Task: estimate the ωB97M-V/SMD//B3LYP-D4 result for the cleavage of the Si–Si bond in the Si cluster model Si(SiH₃)₂F-SiH₃ by aqueous F⁻ (3 added explicit waters, c(etchant) = 1 mol/L, along the associative path) (remark: this method missed its lab check).
Answer: electronic part (gas phase) of the Gibbs activation barrier at 25 °C -53.0 kJ/mol, implicit-solvent correction to the activation free energy at 25 °C 68.9 kJ/mol, vibrational zero-point term in the activation Gibbs energy at T = 25 °C -1.5 kJ/mol, thermal enthalpy correction to ΔG‡ (excluding ZPE) at 25 °C -2.7 kJ/mol and −TΔS contribution to ΔG‡ at 25 °C 60.0 kJ/mol

Q: What does ωB97M-V/SMD//B3LYP-D4 give for the aqueous cleavage of the Al-N bond of [Al(OH)3-NH2]⁻ (a cluster model of AlN in an alkali) by acid hydrolysis with H3O⁺ (3 further explicit waters, etchant at 1 mol/L, hydrolysis) (remark: this method missed its lab check; the metal has fewer neighbors than in many solids, so may react far more easily than its film; the metal may hold too few waters; ωB97M-V's barriers on metals are below measured ones)?
A: The electronic part (gas phase) of the Gibbs activation barrier at 25 °C is 12.7 kJ/mol, the implicit-solvent correction to the activation free energy at 25 °C is 32.6 kJ/mol, the vibrational zero-point term in the activation Gibbs energy at T = 25 °C is -11.5 kJ/mol, the thermal enthalpy correction to ΔG‡ (excluding ZPE) at 25 °C is 2.3 kJ/mol and the −TΔS contribution to ΔG‡ at 25 °C is -7.1 kJ/mol.

Task: estimate the ωB97M-V/SMD//B3LYP-D4 result for the breaking of the Ga-As bond in a cluster model of GaAs, Ga(OH)₂(H₂O)-AsH₂, on reaction with H₃PO₄ in the aqueous phase (2 additional explicit water molecules, 1 M etchant, pathway in which the metal first binds the incoming group) (remark: this method missed its lab check; the metal has fewer neighbors than in many solids, so may react far more easily than its film; the metal may hold too few waters; ωB97M-V's barriers on metals are below measured ones).
Answer: electronic part (gas phase) of the Gibbs activation barrier at 25 °C 78.1 kJ/mol, implicit-solvent correction to the activation free energy at 25 °C 7.6 kJ/mol, vibrational zero-point term in the activation Gibbs energy at T = 25 °C -16.1 kJ/mol, thermal enthalpy correction to ΔG‡ (excluding ZPE) at 25 °C -0.1 kJ/mol and −TΔS contribution to ΔG‡ at 25 °C 0.5 kJ/mol

Q: What does ωB97M-V/SMD//B3LYP-D4 give for the aqueous cleavage of the Si-N bond of Si(NH2)2F-NHSiH3 (a cluster model of silicon nitride) by HF2⁻ (2 further explicit waters, etchant at 1 mol/L, associative path) (remark: this method missed its lab check; probably overstates the barrier, as another protonated group would leave first; ωB97M-V's Si-N barriers are far below those from measured etch rates)?
A: The electronic part (gas phase) of the Gibbs activation barrier at 25 °C is 76.5 kJ/mol, the implicit-solvent correction to the activation free energy at 25 °C is -14.1 kJ/mol, the vibrational zero-point term in the activation Gibbs energy at T = 25 °C is -4.7 kJ/mol, the thermal enthalpy correction to ΔG‡ (excluding ZPE) at 25 °C is -0.2 kJ/mol and the −TΔS contribution to ΔG‡ at 25 °C is 0.3 kJ/mol.

Task: estimate the ωB97M-V/SMD//B3LYP-D4 result for Si(OH)₂F–OSiH₃ + H₃O⁺(aq) (Si–O acid hydrolysis, SiO₂ cluster model) (3 added explicit waters, c(etchant) = 1 mol/L, along the associative path) (remark: this method missed its lab check; probably too high, as the hydronium must stay beside the bond).
Answer: electronic part (gas phase) of the Gibbs activation barrier at 25 °C 98.7 kJ/mol, implicit-solvent correction to the activation free energy at 25 °C -87.1 kJ/mol, vibrational zero-point term in the activation Gibbs energy at T = 25 °C 9.5 kJ/mol, thermal enthalpy correction to ΔG‡ (excluding ZPE) at 25 °C -9.4 kJ/mol and −TΔS contribution to ΔG‡ at 25 °C 74.0 kJ/mol

Q: What does ωB97M-V/SMD//B3LYP-D4 give for the aqueous cleavage of the Si-Si bond of Si(OH)3-SiH2BH3⁻ (a cluster model of boron-doped silicon) by F⁻ (3 added explicit waters, c(etchant) = 1 mol/L, along the associative path) (remark: this method missed its lab check; continuum solvation is poor at so high a charge)?
A: The electronic part (gas phase) of the Gibbs activation barrier at 25 °C is 210.1 kJ/mol, the implicit-solvent correction to the activation free energy at 25 °C is -170.6 kJ/mol, the vibrational zero-point term in the activation Gibbs energy at T = 25 °C is 12.6 kJ/mol, the thermal enthalpy correction to ΔG‡ (excluding ZPE) at 25 °C is -5.9 kJ/mol and the −TΔS contribution to ΔG‡ at 25 °C is 68.0 kJ/mol.

Q: What does ωB97M-V/SMD//B3LYP-D4 give for the breaking of the Al–O bond in the [Al(OH)₃-OSi(OH)₃]⁻ cluster model of aluminum silicate by aqueous OH⁻ (1 M etchant, +3 explicit H2O, hydrolytic cleavage) (remark: this method missed its lab check; continuum solvation is poor at so high a charge; the metal has fewer neighbors than in many solids, so may react far more easily than its film; the metal may hold too few waters; ωB97M-V's barriers on metals are below measured ones; forms with a further bridge, which can be much lower, were left out)?
A: The electronic part (gas phase) of the Gibbs activation barrier at 25 °C is 55.7 kJ/mol, the implicit-solvent correction to the activation free energy at 25 °C is -13.4 kJ/mol, the vibrational zero-point term in the activation Gibbs energy at T = 25 °C is -5.2 kJ/mol, the thermal enthalpy correction to ΔG‡ (excluding ZPE) at 25 °C is -0.6 kJ/mol and the −TΔS contribution to ΔG‡ at 25 °C is 2.6 kJ/mol.

Task: estimate the ωB97M-V/SMD//B3LYP-D4 result for Si-N bond breaking by aqueous N(CH₃)₄⁺/OH⁻ etchant in the Si nitride model cluster Si(NH₂)₃-NH₂ (associative reaction path, 1 M etchant as a preformed complex, 3 added explicit waters) (remark: this method missed its lab check; ωB97M-V's Si-N barriers are far below those from measured etch rates).
Answer: electronic part (gas phase) of the Gibbs activation barrier at 25 °C -21.0 kJ/mol, implicit-solvent correction to the activation free energy at 25 °C 26.4 kJ/mol, vibrational zero-point term in the activation Gibbs energy at T = 25 °C 9.5 kJ/mol, thermal enthalpy correction to ΔG‡ (excluding ZPE) at 25 °C -1.0 kJ/mol and −TΔS contribution to ΔG‡ at 25 °C 51.9 kJ/mol

Task: estimate the ωB97M-V/SMD//B3LYP-D4 result for aqueous Si-O scission with H₂PO₄⁻ as the etching species (Si(OH)F₂-OSiH₃ cluster for SiO₂) (3 added explicit waters, c(etchant) = 1 mol/L, along the associative path) (remark: this method missed its lab check).
Answer: electronic part (gas phase) of the Gibbs activation barrier at 25 °C 11.5 kJ/mol, implicit-solvent correction to the activation free energy at 25 °C 43.7 kJ/mol, vibrational zero-point term in the activation Gibbs energy at T = 25 °C -15.0 kJ/mol, thermal enthalpy correction to ΔG‡ (excluding ZPE) at 25 °C 0.7 kJ/mol and −TΔS contribution to ΔG‡ at 25 °C -3.1 kJ/mol

Q: What does ωB97M-V/SMD//B3LYP-D4 give for cleavage of the Sn–O bond of Sn(OH)₃–OSi(OH)₃, a molecular model of tin silicate, by HF together with H₃O⁺ in water (3 additional explicit water molecules, 1 M preassociated etchant, incoming ligand binds to the metal first) (remark: this method missed its lab check; the metal has fewer neighbors than in many solids, so may react far more easily than its film; the metal may hold too few waters; ωB97M-V's barriers on metals are below measured ones; forms with a further bridge, which can be much lower, were left out)?
A: The electronic part (gas phase) of the Gibbs activation barrier at 25 °C is 121.2 kJ/mol, the implicit-solvent correction to the activation free energy at 25 °C is -56.0 kJ/mol, the vibrational zero-point term in the activation Gibbs energy at T = 25 °C is 1.6 kJ/mol, the thermal enthalpy correction to ΔG‡ (excluding ZPE) at 25 °C is -4.6 kJ/mol and the −TΔS contribution to ΔG‡ at 25 °C is 9.0 kJ/mol.

Q: What does ωB97M-V/SMD//B3LYP-D4 give for the aqueous cleavage of the Ga-P bond of Ga(OH)2(H2O)-PH2 (a cluster model of GaP) by water (3 further explicit waters, in pure water, hydrolysis) (remark: this method missed its lab check; the metal has fewer neighbors than in many solids, so may react far more easily than its film; the metal may hold too few waters; ωB97M-V's barriers on metals are below measured ones)?
A: The electronic part (gas phase) of the Gibbs activation barrier at 25 °C is 115.0 kJ/mol, the implicit-solvent correction to the activation free energy at 25 °C is -31.9 kJ/mol, the vibrational zero-point term in the activation Gibbs energy at T = 25 °C is -13.5 kJ/mol, the thermal enthalpy correction to ΔG‡ (excluding ZPE) at 25 °C is -2.2 kJ/mol and the −TΔS contribution to ΔG‡ at 25 °C is 4.5 kJ/mol.

Q: What does ωB97M-V/SMD//B3LYP-D4 give for Si-N bond breaking by aqueous N(CH₃)₄⁺/OH⁻ etchant in the Si nitride model cluster Si(OH)₃-N(SiH₃)₂ (associative reaction path, 1 M etchant as a preformed complex, 3 added explicit waters) (remark: this method missed its lab check; ωB97M-V's Si-N barriers are far below those from measured etch rates)?
A: The electronic part (gas phase) of the Gibbs activation barrier at 25 °C is 150.8 kJ/mol, the implicit-solvent correction to the activation free energy at 25 °C is -99.4 kJ/mol, the vibrational zero-point term in the activation Gibbs energy at T = 25 °C is 3.2 kJ/mol, the thermal enthalpy correction to ΔG‡ (excluding ZPE) at 25 °C is -3.0 kJ/mol and the −TΔS contribution to ΔG‡ at 25 °C is 10.1 kJ/mol.

Q: What does ωB97M-V/SMD//B3LYP-D4 give for the aqueous cleavage of the Si-Si bond of SiF-Si across the dimer of a nine-atom cage cut from Si(100) and capped with H (a cluster model of silicon) by water (adduct-free direct route in pure H₂O, 3 explicit waters in addition to the reactants) (remark: this method missed its lab check; a lower path may exist)?
A: The electronic part (gas phase) of the Gibbs activation barrier at 25 °C is 138.9 kJ/mol, the implicit-solvent correction to the activation free energy at 25 °C is -106.1 kJ/mol, the vibrational zero-point term in the activation Gibbs energy at T = 25 °C is 2.8 kJ/mol, the thermal enthalpy correction to ΔG‡ (excluding ZPE) at 25 °C is -1.2 kJ/mol and the −TΔS contribution to ΔG‡ at 25 °C is 47.6 kJ/mol.

Task: estimate the ωB97M-V/SMD//B3LYP-D4 result for the aqueous oxidation of the Si-Si bond of Si(SiH3)2(OH)-SiH3 (a cluster model of silicon) by Cl2 (3 further explicit waters, etchant at 1 mol/L, one-step oxidation) (remark: this method missed its lab check).
Answer: electronic part (gas phase) of the Gibbs activation barrier at 25 °C -14.8 kJ/mol, implicit-solvent correction to the activation free energy at 25 °C 23.2 kJ/mol, vibrational zero-point term in the activation Gibbs energy at T = 25 °C 8.7 kJ/mol, thermal enthalpy correction to ΔG‡ (excluding ZPE) at 25 °C -1.8 kJ/mol and −TΔS contribution to ΔG‡ at 25 °C 57.9 kJ/mol

Task: estimate the ωB97M-V/SMD//B3LYP-D4 result for HF-mediated Ge–O bond breaking with H₃O⁺ participation in the oxidized-SiGe model compound Ge(OH)₃-OSi(OH)₃ in water (associative reaction path, 1 M etchant as a preformed complex, 3 added explicit waters) (remark: this method missed its lab check).
Answer: electronic part (gas phase) of the Gibbs activation barrier at 25 °C -144.6 kJ/mol, implicit-solvent correction to the activation free energy at 25 °C 98.8 kJ/mol, vibrational zero-point term in the activation Gibbs energy at T = 25 °C 15.0 kJ/mol, thermal enthalpy correction to ΔG‡ (excluding ZPE) at 25 °C -3.5 kJ/mol and −TΔS contribution to ΔG‡ at 25 °C 65.0 kJ/mol

Task: estimate the ωB97M-V/SMD//B3LYP-D4 result for the aqueous cleavage of the Si-O bond of Si(CH3)(OH)2-OSiH3 (a cluster model of a low-k organosilicate) by HF2⁻ (3 further explicit waters, etchant at 1 mol/L, associative path) (remark: this method missed its lab check).
Answer: electronic part (gas phase) of the Gibbs activation barrier at 25 °C -74.1 kJ/mol, implicit-solvent correction to the activation free energy at 25 °C 68.1 kJ/mol, vibrational zero-point term in the activation Gibbs energy at T = 25 °C 9.0 kJ/mol, thermal enthalpy correction to ΔG‡ (excluding ZPE) at 25 °C -2.5 kJ/mol and −TΔS contribution to ΔG‡ at 25 °C 57.2 kJ/mol

Task: estimate the ωB97M-V/SMD//B3LYP-D4 result for OH⁻ attack in aqueous solution that breaks the Si–Si bond of SiF-Si at a (111)-type corner of a ten-atom silicon cage passivated with hydrogen (3 added explicit waters, c(etchant) = 1 mol/L, along the associative path) (remark: this method missed its lab check).
Answer: electronic part (gas phase) of the Gibbs activation barrier at 25 °C -64.8 kJ/mol, implicit-solvent correction to the activation free energy at 25 °C 50.2 kJ/mol, vibrational zero-point term in the activation Gibbs energy at T = 25 °C 6.7 kJ/mol, thermal enthalpy correction to ΔG‡ (excluding ZPE) at 25 °C -1.2 kJ/mol and −TΔS contribution to ΔG‡ at 25 °C 58.2 kJ/mol

Task: estimate the ωB97M-V/SMD//B3LYP-D4 result for hydrolysis of Si(OSiH₃)₃–OH (a cluster mimicking SiO₂) at the Si–O bond promoted by H₃PO₄(aq) (3 added explicit waters, c(etchant) = 1 mol/L, along the associative path) (remark: this method missed its lab check).
Answer: electronic part (gas phase) of the Gibbs activation barrier at 25 °C -20.4 kJ/mol, implicit-solvent correction to the activation free energy at 25 °C 32.3 kJ/mol, vibrational zero-point term in the activation Gibbs energy at T = 25 °C 0.9 kJ/mol, thermal enthalpy correction to ΔG‡ (excluding ZPE) at 25 °C -5.3 kJ/mol and −TΔS contribution to ΔG‡ at 25 °C 71.7 kJ/mol

Task: estimate the ωB97M-V/SMD//B3LYP-D4 result for the aqueous YCl₂(H₂O)-OY(OH)₂(H₂O) + F⁻ reaction (Y–O cleavage, Y₂O₃ cluster model) (3 additional explicit water molecules, 1 M etchant, pathway in which the metal first binds the incoming group) (remark: this method missed its lab check; the metal has fewer neighbors than in many solids, so may react far more easily than its film; the metal may hold too few waters; ωB97M-V's barriers on metals are below measured ones; forms with a further bridge, which can be much lower, were left out).
Answer: electronic part (gas phase) of the Gibbs activation barrier at 25 °C 78.7 kJ/mol, implicit-solvent correction to the activation free energy at 25 °C -17.8 kJ/mol, vibrational zero-point term in the activation Gibbs energy at T = 25 °C -6.9 kJ/mol, thermal enthalpy correction to ΔG‡ (excluding ZPE) at 25 °C -1.3 kJ/mol and −TΔS contribution to ΔG‡ at 25 °C 0.7 kJ/mol

Q: What does ωB97M-V/SMD//B3LYP-D4 give for the aqueous cleavage of the P-O bond of PO(OH)2-OPO(OH)2 (a cluster model of phosphosilicate glass) by water (helped by H3PO4) (direct mechanism with no adduct intermediate, 3 additional explicit waters, etchant concentration 1 mol/L) (remark: this method missed its lab check)?
A: The electronic part (gas phase) of the Gibbs activation barrier at 25 °C is 90.9 kJ/mol, the implicit-solvent correction to the activation free energy at 25 °C is 30.4 kJ/mol, the vibrational zero-point term in the activation Gibbs energy at T = 25 °C is -4.6 kJ/mol, the thermal enthalpy correction to ΔG‡ (excluding ZPE) at 25 °C is 1.0 kJ/mol and the −TΔS contribution to ΔG‡ at 25 °C is -3.4 kJ/mol.

Task: estimate the ωB97M-V/SMD//B3LYP-D4 result for the aqueous oxidation of the Si-Si bond of SiH2-SiH2 in the ring SiH2(SiH2)5 (a cluster model of amorphous silicon) by HO2⁻ (3 extra explicit H2O, [etchant] = 1 M, multistep oxidation pathway) (remark: this method missed its lab check).
Answer: electronic part (gas phase) of the Gibbs activation barrier at 25 °C -95.4 kJ/mol, implicit-solvent correction to the activation free energy at 25 °C 86.5 kJ/mol, vibrational zero-point term in the activation Gibbs energy at T = 25 °C 3.8 kJ/mol, thermal enthalpy correction to ΔG‡ (excluding ZPE) at 25 °C 1.6 kJ/mol and −TΔS contribution to ΔG‡ at 25 °C 51.6 kJ/mol

Q: What does ωB97M-V/SMD//B3LYP-D4 give for aqueous Si-Cl scission on post-halogen-etch Si (Si(SiH₃)₃-Cl cluster) with F⁻ as the attacking species (1 further explicit water, etchant at 1 mol/L, associative path) (remark: this method missed its lab check; rough, as its top isn't a saddle; with so few waters the separated reactants lie too high, so the etchant seems too reactive)?
A: The electronic part (gas phase) of the Gibbs activation barrier at 25 °C is 103.9 kJ/mol, the implicit-solvent correction to the activation free energy at 25 °C is -52.2 kJ/mol, the vibrational zero-point term in the activation Gibbs energy at T = 25 °C is -4.9 kJ/mol, the thermal enthalpy correction to ΔG‡ (excluding ZPE) at 25 °C is 1.4 kJ/mol and the −TΔS contribution to ΔG‡ at 25 °C is -6.9 kJ/mol.

Q: What does ωB97M-V/SMD//B3LYP-D4 give for the aqueous cleavage of the Si-H bond of SiH3-H by water (3 further explicit waters, in pure water, direct path with no adduct) (remark: this method missed its lab check)?
A: The electronic part (gas phase) of the Gibbs activation barrier at 25 °C is 132.4 kJ/mol, the implicit-solvent correction to the activation free energy at 25 °C is -37.8 kJ/mol, the vibrational zero-point term in the activation Gibbs energy at T = 25 °C is -1.7 kJ/mol, the thermal enthalpy correction to ΔG‡ (excluding ZPE) at 25 °C is -5.8 kJ/mol and the −TΔS contribution to ΔG‡ at 25 °C is 43.1 kJ/mol.

Task: estimate the ωB97M-V/SMD//B3LYP-D4 result for the hydrolysis of the Ge–H bond of GeH₃-H in water (adduct-free direct route in pure H₂O, 3 explicit waters in addition to the reactants) (remark: this method missed its lab check; ωB97M-V's barriers for Ge and SiGe are far above those from measured etch rates).
Answer: electronic part (gas phase) of the Gibbs activation barrier at 25 °C 192.6 kJ/mol, implicit-solvent correction to the activation free energy at 25 °C -37.2 kJ/mol, vibrational zero-point term in the activation Gibbs energy at T = 25 °C -4.2 kJ/mol, thermal enthalpy correction to ΔG‡ (excluding ZPE) at 25 °C -4.1 kJ/mol and −TΔS contribution to ΔG‡ at 25 °C 40.8 kJ/mol